compound  space group  case  method  remark  result
Ni_Hf in free-standing monolayer 1T-HfS₂  -  -  HSE06  such sites, shapes and spins missed their lab check  nearest-neighbor Ni–S distance in charge state -2 2.53 Å; q_Bader(Ni), charge state -2 0.95 e
isolated neutral Ne–Pb diatomic system  -  lowest state found, impact parameter b = 0, vs. Ecm  scalar-relativistic r2SCAN  not checked against measurements; lacks spin-orbit coupling, which matters here  distance of closest approach at 1 eV 2.082 Å; distance of closest approach at 3 eV 1.829 Å; distance of closest approach at 10 eV 1.544 Å; distance of closest approach at 30 eV 1.289 Å; distance of closest approach at 100 eV 1.020 Å
Cl at the asymmetric 70° grain boundary (10 -6 -4 1)/(8 -6 -2 -9) in hcp Ru  -  lowest arrangement found, 7.94 solute atoms per nm²  LAK + Landauer transport  the same calculation in r2SCAN missed its lab check on pure metals' clean boundaries; the solute changed the boundary's structure; a lower structure may exist; without spin, though a magnetic state lies lower  solute contribution to the specific grain boundary resistance 0.6 fΩ m²; areal resistance 1.37 fΩ m²; ⟨R⟩ for electrons impinging from the (10 6̄ 4̄ 1) grain 66.3 %; ⟨R⟩ for electrons impinging from the (8 6̄ 2̄ 9̄) grain 70.3 %; G/A (Landauer) 0.5004 ×10¹⁵ S/m²
Fe  Im3̄m, #229  cleavage along a (110) plane doped with Pd at Fe sites, Γ_Pd = 4.55 nm⁻² (1 per 4 primitive 2D cells), cell charge q = 0, cut between atomic planes spaced by 1.97 Å, post-cleavage state with Pd on the geometry-optimized surface  PBEsol  -  workfunction (of the face with Pd) 4.99 eV
gas-phase reaction [InMe2(OAc)]2 → 2 InMe2(OAc)  -  -  a collision-limit estimate on PBE0-D3(BJ)  not checked against measurements  common logarithm of an upper bound on the high-pressure-limit rate constant in s⁻¹ at 200 °C 11.0; common logarithm of an upper bound on the high-pressure-limit rate constant in s⁻¹ at 300 °C 12.6
amorphous InGaZnO₄  -  Ga atom (bonded to 4 O; to 5 O without the defect; 2.48 Å from the defect) at an O vacancy (charge 0; the missing O was bonded to 2 Ga and 1 Zn; nearest metals Ga at 1.3 Å, Zn at 1.9 Å, Ga at 2.5 Å, Ga at 3.1 Å and Zn at 3.4 Å)  r2SCAN  such values missed their lab check; a learned potential made the glass  NQCC C_Q for Ga-71 11.1 MHz; quadrupolar asymmetry parameter ηQ 0.81
interstitial H atom in the vicinity of the a-Al₂O₃/a-InGa₃Zn₂O₈ interface  -  amorphous InGa₃Zn₂O₈ layer, 1.4 Å away from interface 2, bonded to 1 oxygen when the charge is +1 and to 2 gallium when it is -1  r2SCAN  one site in one model; a metastable level in HSE06; the glass itself may hold the carrier; the same calculation in HSE06 missed its lab check  0/-1 CTL referenced to the VBM of amorphous InGa₃Zn₂O₈ 1.09 eV
gas-phase ion-pair formation e⁻ + InCl(OiPr) → In(OiPr)⁺ + Cl⁻ + e⁻  -  -  r2SCAN-D4//ωB97X-D3(BJ)  not checked against measurements  0 K thermochemical threshold energy 6.82 eV
Si₀.₅Ge₀.₅(100) (2×1) reconstruction with one Cl on each atom of the dimers  -  etch step (*Si)GeCl3 + Cl2(g) → *SiCl + GeCl4(g) (Cl2 breaking the last Ge-Si back bond; once the site has reacted with 2 Cl2), bonded neighbors of one Ge in the initial state: Cl (2.17 Å), Cl (2.17 Å), Cl (2.17 Å), Si (2.52 Å), lateral cell area 1.22 nm²  rev-vdW-DF2//r2SCAN+rVV10  not checked against measurements; includes the strain of a crowded layer; one random arrangement of the alloy  overall reaction energy, separated reactants to separated products -3.29 eV
C₂H₄ adsorbate on PtSi(011) with Si termination, indexed with axes b < a < c  -  -  detailed balance with unit sticking on optB88-vdW//rev-vdW-DF2  the same calculation in rev-vdW-DF2 missed its lab check on binding energies  log₁₀ of the desorption rate coefficient in s⁻¹ at 200 °C -0.9; log₁₀ of the desorption rate coefficient in s⁻¹ at 300 °C 2.2; log₁₀ of the desorption rate coefficient in s⁻¹ at 400 °C 4.4
junction of (111)-oriented fcc aluminum with (110)-oriented C11b-phase WSi₂  -  bottom-to-top order, 7:3 surface-cell match, maximum strain 2.6%, 19° twist between close-packed rows of successive crystals  r2SCAN  an idealized interface  net charge per unit area of the bottom Al from Bader analysis 7.1 e/nm²; net Bader charge per unit area of the upper WSi₂ -7.1 e/nm²
gas-phase dissociation GeMe2I2 → GeMe2I + I  -  -  CCSD(T)//ωB97X-D3(BJ)  not checked against measurements  bond dissociation energy (BDE) at 0 K 2.88 eV
non-crystalline In-Zn oxide of metal composition In:Zn = 1:3  -  O atom (bonded to 1 In and 3 Zn; 2.49 Å from the defect) at an O vacancy (charge +2; the missing O was bonded to 2 In and 2 Zn; nearest metals In at 1.6 Å, Zn at 2.8 Å, In at 2.8 Å, Zn at 3.2 Å and Zn at 3.2 Å)  HSE06 on r2SCAN geometries  such values missed their lab check; a learned potential made the glass; includes a lasting rearrangement of the glass; the sign means little, as η is near 1  C_Q (e²qQ/h) of ¹⁷O -2.37 MHz
P substituting for Sc at the Σ5 (310)[001] symmetric tilt grain boundary in L12 Al3Sc  -  0.95 solute atoms per nm²  r2SCAN  -  shortest P-Al contact 2.40 Å; shortest P-Sc contact 2.62 Å; expansion normal to the boundary relative to the clean boundary 0.03 Å
unsupported w-AlN(0001) film (P6_3mc, 10 cation layers)  -  OH⁻/H⁺ adsorbed on the positive/negative polar surface, 3 of each per 2×2 supercell of area 33 Å²  r2SCAN+rVV10  not checked against measurements  mean Bader charge of the cations in cation layer 1 from the face the polarization points toward 2.44 e; mean Bader charge of the cations in cation layer 2 from the face the polarization points toward 2.42 e; mean Bader charge of the cations in cation layer 3 from the face the polarization points toward 2.41 e; mean Bader charge of the cations in cation layer 4 from the face the polarization points toward 2.41 e; mean Bader charge of the cations in cation layer 5 from the face the polarization points toward 2.41 e; mean Bader charge of the cations in cation layer 6 from the face the polarization points toward 2.41 e
gas-phase dissociative electron attachment e⁻ + Zn(CH2tBu)Cl → ZnCl + CH2tBu⁻  -  -  r2SCAN-D4//ωB97X-D3(BJ)  not checked against measurements  0 K thermochemical threshold energy 2.95 eV
Lu-substituted wurtzite AlN (33.3% cation-site substitution)  -  (0001) thin film under -1% biaxial strain, one quasirandom Al₃₂Lu₁₆N₄₈ supercell  r2SCAN  not checked against measurements  longitudinal wave velocity along the c axis at constant electric displacement 6.72 km s⁻¹
reaction Ti(CH3)Cl3(g) + 5/2 [AlI3]2(g) + 13/2 H2(g) → Al3Ti(s) + AlCl3(g) + Al(CH3)I2(g) + 13 HI(g)  -  -  RPBE//rev-vdW-DF2  this method missed its lab check, putting depositions too far uphill  reaction energy without zero-point or thermal corrections 12.11 eV; reaction Gibbs energy at 200 °C with all gaseous species at partial pressures of 1 bar 8.06 eV; reaction Gibbs energy at 300 °C with all gaseous species at partial pressures of 1 bar 7.31 eV; reaction Gibbs energy at 400 °C with all gaseous species at partial pressures of 1 bar 6.59 eV
gas-phase elimination of atomic chlorine from MoCl₄I⁺ yielding MoCl₃I⁺  -  -  ωB97M-V//ωB97X-D3(BJ)  not checked against measurements; unsure, as CCSD(T) disagrees; a ground state's spin is unsure  dissociation energy at 0 K 1.21 eV
beta-Ta₂N  -  after r2SCAN structural relaxation  r2SCAN + Boltzmann transport with a constant mean free path  this method missed its lab check; the bands' parts of the mean Hall coefficient nearly cancel, so unequal scattering could change even its sign; so anisotropic that a polycrystal's value can lie far from the mean  normal Hall coefficient at 295 K (low field along a, negative for n-type conduction) -0.465 ×10⁻¹⁰ m³/C; ordinary part of the weak-field Hall coefficient at 295 K for H//c (RH < 0 if electron-like) 0.719 ×10⁻¹⁰ m³/C; direction-averaged initial slope dρ_H/dB of the ordinary Hall resistivity at 295 K (negative if electron-like) -0.070 ×10⁻¹⁰ m³/C
H₂_ad → 2 H_ad on Mo(110) with a preadsorbed F layer of 7.1 atoms nm⁻²  -  supercell area of 1.12 nm²  harmonic transition-state theory on rev-vdW-DF2  this method missed its lab check on clean surfaces' barriers; the layer rearranges into a higher form than its reference, and a lower one may exist; the saddle has no imaginary mode on a rigid slab; the saddle is mainly another motion than the bond's breaking  log10 kf(200 °C) in s⁻¹ 12.0; log10 kf(300 °C) in s⁻¹ 12.2; log10 kf(400 °C) in s⁻¹ 12.3
amorphous Ta2O5 with 4.7 OH per nm²  -  tricarbonyl(cycloheptatriene)molybdenum adsorbed, 1.27 nm² cell  transition-state theory on rev-vdW-DF2//r2SCAN+rVV10  not checked against measurements; one patch of a glass that a learned potential made; the slab has a lower form  Ea(molecular desorption, 250 °C) in the Arrhenius rate law 1.11 eV; log10 of the molecular desorption rate constant in s⁻¹ at 150 °C 5.5; log10 of the molecular desorption rate constant in s⁻¹ at 250 °C 8.1; log10 of the molecular desorption rate constant in s⁻¹ at 350 °C 9.8; log10 of the molecular desorption rate constant in s⁻¹ at 450 °C 11.0
Co on an interfacial Si site (coincidence interface, Si-terminated CoSi₂(111) / Ti(0001))  -  area per antisite 0.86 nm², commensurate at 7:12 surface cells, twist angle of 10.9°, in-plane strains of -2.2% and -2.2% in Ti  r2SCAN  this method missed its lab check; an idealized interface, with no sites tried inside the Ti; the partner has distorted; the host has moments that may be an artifact; the interface was relaxed in a higher electronic state; the conductor would break within itself first  Rice–Wang ΔW per antisite atom segregated to the CoSi₂ fracture surface (negative if embrittling) -0.66 eV; change in the work of separation per unit area for an antisite atom on the CoSi₂ fracture surface -0.12 J/m²
bare TiN(100)  -  (1-ethyl-1,4-cyclohexadiene)(ethylbenzene)ruthenium adsorbed on a full inhibitor layer of butanal (bound by butanal → C4H7O* + ½ H2; 5.6 per nm²), less one molecule per cell,, 1.78 nm² cell  optB88-vdW//r2SCAN+rVV10  not checked against measurements  molecular adsorption energy, E(surface + molecule) − E(surface) − E(molecule) -0.92 eV
clean (111) surface of copper  -  reaction Hf(NMe2)4 → C8H23HfN4* + H* (by C-H scission; Hf(NMe2)4 = tetrakis(dimethylamido)hafnium) at a full inhibitor layer of HCOOH (bound by HCOOH → CHO2* + ½ H2; 6.7 per nm²), surface cell area 1.48 nm²  r2SCAN+rVV10  not checked against measurements; an unconfirmed saddle; the inhibitors move aside, over an unknown barrier  ΔETS (vs. separated reactants) -0.47 eV; reaction barrier from the adsorbed state 0.42 eV
non-crystalline In-Ga oxide of metal composition In:Ga = 1:1  -  In atom (bonded to 6 O; 3.87 Å from the defect) at an O vacancy (charge +2; the missing O was bonded to 2 In and 1 Ga; nearest metals Ga at 2.5 Å, In at 2.5 Å, In at 2.6 Å, Ga at 2.7 Å and In at 3.4 Å)  HSE06 on r2SCAN geometries  such values missed their lab check, which had only other elements; a learned potential made the glass  ¹¹⁵In C_Q 99 MHz
reaction CoCp(CO)2* → Co(cyclo[CCHCHCHCH])(CO)2* + H* on Si-terminated CoSi2(111)  -  -  optB88-vdW//rev-vdW-DF2  this method puts whole depositions too far uphill  reaction energy with each species adsorbed separately 0.01 eV
Si(100)-(2×1) with one F on each dimer atom and adsorbed H₂O₂  -  coverage 0.85 per nm², reacted: split into 2 × OH (on Si), 1 O-O bond opened  rev-vdW-DF2//r2SCAN+rVV10  not checked against measurements; other products may be lower  reactive chemisorption energy, gas-phase reference (negative = exothermic) -5.58 eV
gaseous Mg(OH)(OtBu)  -  name: (tert-butoxo)(hydroxo)magnesium  r2SCAN-D4//ωB97X-D3(BJ)  not checked against measurements  IP_vert 8.74 eV; adiabatic ionization energy 8.48 eV; adiabatic electron affinity EA_ad 0.55 eV; E(neutral) − E(anion) at the anion's equilibrium geometry 1.31 eV
the gas-phase dissociation W(CO)3(NH3) → W(CO)3 + NH3  -  -  r2SCAN-D4//ωB97X-D3(BJ)  not checked against measurements  bond dissociation energy (BDE) at 0 K 1.62 eV
alpha-quartz SiO₂  P3₂21, #154  Al-N pair (Al_Si–N_O), charge 0, spin 1, about C1 symmetry, nucleus: O with 2 Si at 1.59 to 1.62 Å, 2.61 Å from the atom with the most spin  r2SCAN on HSE06 geometries  -  electric quadrupole interaction constant eQV_zz/h of O-17 -4.80 MHz; spin-up minus spin-down electron count in the atom's Voronoi cell 0.040 electrons
non-crystalline In–Ga–Zn oxide with [In]:[Ga]:[Zn] = 1:1:4  -  O atom (bonded to 1 In, 1 Ga and 2 Zn; 3.45 Å from the defect) at interstitial H (charge -1; as H on metal; nearest metals Ga at 1.5 Å, Ga at 2.3 Å, Zn at 2.5 Å, Zn at 3.0 Å and Ga at 3.1 Å)  r2SCAN  not checked against measurements; a learned potential made the glass; usually not the lowest form at this charge; without the cell's charged background, about 0.2 eV higher per unit of positive charge; with the core hole its sign may differ  ΔEB(O 1s, initial state) with respect to the pristine-film O average -0.16 eV; initial-state O 1s core-level binding energy shift relative to the same atom in the defect-free structure -0.19 eV